Simulation summary

Formula; Case; Theory; Remark; Result
Si (Fd-3m) doped with 0.781 at.% substitutional Mg (3.9×10²⁰ cm⁻³); periodic arrangement of neutral dopant atoms, cell size and shape as in the undoped r2SCAN bulk; DFT (r2SCAN); -; "average linear lattice strain if the cell were allowed to relax 0.146 %; doping-induced linear strain coefficient β (ε = βN) 3.78 Å³"
P6_3mc ZnO with a substitutional Mn_Zn concentration of 5.9×10²⁰ cm⁻³ (1.39% of Zn sites); periodic arrangement of neutral dopant atoms, cell size and shape as in the undoped r2SCAN bulk; DFT (r2SCAN); not checked against measurements; "average linear lattice strain if the cell were allowed to relax 0.051 %; c-axis lattice strain upon cell relaxation 0.050 %; basal-plane strain upon cell relaxation 0.052 %; doping-induced linear strain coefficient β (ε = βN) 0.87 Å³; calculated strain-induced band-gap shift (dopant lattice strain only) -0.002 eV"
Al-doped MgZnO₂ (Pmc2₁) with 3.12% of the Zn sites replaced by Al (6.6×10²⁰ cm⁻³); neutral dopants arranged periodically in an ordered alloy, cell fixed to the undoped r2SCAN cell; DFT (r2SCAN); not checked against measurements; "average linear lattice strain if the cell were allowed to relax 0.013 %; strain along the a lattice vector with the cell unconstrained 0.003 %; free-cell lattice strain along b 0.002 %; c-axis lattice strain upon cell relaxation 0.034 %; doping-induced linear strain coefficient β (ε = βN) 0.20 Å³; calculated strain-induced band-gap shift (dopant lattice strain only) -0.002 eV"
2H-WS₂ (P63/mmc) substitutionally doped with silicon to 7.7×10²⁰ cm⁻³ (2.08% of the sulfur sites); layered crystal in bulk form, ordered neutral dopants, lattice vectors from the r2SCAN+rVV10-relaxed undoped crystal; r2SCAN+rVV10; not checked against measurements; "average linear lattice strain if the cell were allowed to relax -0.161 %; c-axis lattice strain upon cell relaxation -1.027 %; basal-plane strain upon cell relaxation 0.272 %; doping-induced linear strain coefficient β (ε = βN) -2.10 Å³; calculated strain-induced band-gap shift (dopant lattice strain only) -0.057 eV"